DFT results

Q: What does r2SCAN+rVV10 give for ordered TiSe1.5Te0.5 in P3m1, no. 156?
A: The average DOS within approximately ±0.4 eV of the Fermi level is 0.464 states/eV per atom.

Q: What does r2SCAN give for SnGe5 in Imm2 (under +1.6% of biaxial strain in the (100) plane ({110} on the underlying cubic axes))?
A: The average DOS within approximately ±0.4 eV of the Fermi level is 0.040 states/eV per atom.

Task: estimate the LDA result for Ag replacing Cu (Ag(Cu)) in Cu-Sn compound Cu3Sn in P63/mmc, no. 194 (1 in 18).
Answer: average DOS within approximately ±0.4 eV of the Fermi level 0.254 states/eV per atom

Task: estimate the vdW-DF2 result for As replacing Se (As(Se)) (next to 3 W) in tantalum tungsten selenide (TaWSe4) in P-6m2, no. 187 (1 in 16) (remark: doubtful).
Answer: average DOS within approximately ±0.4 eV of the Fermi level 0.501 states/eV per atom

Task: estimate the WC result for Fe replacing Co (Fe(Co)) in cobalt nickel silicide (Co2NiSi6) in P-3m1, no. 164 (12.5% Fe).
Answer: average DOS within approximately ±0.4 eV of the Fermi level 0.275 states/eV per atom

Q: What does LDA (VWN) give for TiIrO4 in Cmmm?
A: The average DOS within approximately ±0.4 eV of the Fermi level is 0.369 states/eV per atom.

Task: estimate the RPBE result for a neutral Hf vacancy defect (Vac(Hf)) (next to 5 C and 1 N) in TiHf2C2N in I4mm, no. 107 (30-atom cell).
Answer: average DOS within approximately ±0.4 eV of the Fermi level 0.261 states/eV per atom

Task: estimate the PBE result for Hf replacing Ti (Hf(Ti)) in Ti-Ta-Ni compound TiTaNi4 in F-43m, no. 216 (1 in 4).
Answer: average DOS within approximately ±0.4 eV of the Fermi level 1.234 states/eV per atom, spin polarization near EF 7.28 % and maximum spin magnetic moment on a single atom 0.266 Bohr magnetons

Q: What does LDA give for Ge2SiC in P3m1, no. 156?
A: The average DOS within approximately ±0.4 eV of the Fermi level is 0.187 states/eV per atom.

Task: estimate the r2SCAN result for neutral Ge on the W site (Ge(W)) (next to 1 Ge and 9 Si) in ordered W0.75Mo0.25Ge0.25Si1.75 in Pmm2, no. 25 (24-atom cell).
Answer: average DOS within approximately ±0.4 eV of the Fermi level 0.267 states/eV per atom

Task: estimate the PBE result for neutral Co on the Ni site (Co(Ni)) in cobalt nickel silicide (CoNiSi4) in P4/mmm, no. 123 (24-atom cell).
Answer: average DOS within approximately ±0.4 eV of the Fermi level 0.222 states/eV per atom

Q: What does PBEsol give for molybdenum platinum silicide (MoPt2Si3) in Pmc21, no. 26?
A: The average DOS within approximately ±0.4 eV of the Fermi level is 0.217 states/eV per atom.

Task: estimate the PBE result for ordered TiTa0.5Nb0.5C2 in P2/m, no. 10.
Answer: average DOS within approximately ±0.4 eV of the Fermi level 0.323 states/eV per atom

Task: estimate the LDA result for Cd replacing Ag (Cd(Ag)) (next to 9 Ag and 3 Sn) in Ag-Au-Sn compound Ag2AuSn in P3m1, no. 156 (25% Cd).
Answer: average DOS within approximately ±0.4 eV of the Fermi level 0.312 states/eV per atom

Q: What does r2SCAN+rVV10 give for Si replacing Al (Si(Al)) (4-fold site) in Ba-Al compound BaAl4 in I4/mmm, no. 139 (2.08% Si)?
A: The average DOS within approximately ±0.4 eV of the Fermi level is 0.253 states/eV per atom.

Q: What does r2SCAN+rVV10 give for Nb replacing Ta (Nb(Ta)) in hafnium tantalum selenide (HfTaSe4) in P-3m1, no. 164 (1 in 4)?
A: The average DOS within approximately ±0.4 eV of the Fermi level is 0.329 states/eV per atom.